Calculations on InAl<sub>2</sub>P<sub>3</sub> (space group P3m1, #156) (-3.6% (0001) biaxial strain) with GGA-PBEsol yield an electron effective mass m* of 0.33 m0.